First-principles data

Q: What does transition-state theory on optB88-vdW//r2SCAN+rVV10 give for tetrakis(ethylmethylamido)hafnium adsorbed on a full inhibitor layer of aniline (bound by aniline → C6H6N* + ½ H2; 2.0 per nm²) on clean W(110) surface (cell footprint 1.48 nm², gas pressure set to 10 Pa) (remark: not checked against measurements; with estimated vibrations)?
A: The log10 of the equilibrium fractional coverage by the intact molecule, ignoring reactions (250 °C) is -5.0.

Task: estimate the transition-state theory on ωB97M-V//r2SCAN+rVV10 result for MoO2Br2 adsorbed on a full inhibitor layer of acetic acid (bound by AcOH + OH* → C2H3O2* + H2O; 5.4 per nm²) on a-Al2O3 slab with 7.2 surface OH per nm² (cell footprint 1.11 nm², gas pressure set to 10 Pa) (remark: not checked against measurements; one patch of a glass that a learned potential made; the reference layer relaxed to a lower form; the slab has a lower form; with estimated vibrations).
Answer: log10 of the equilibrium fractional coverage by the intact molecule, ignoring reactions (400 °C) -5.7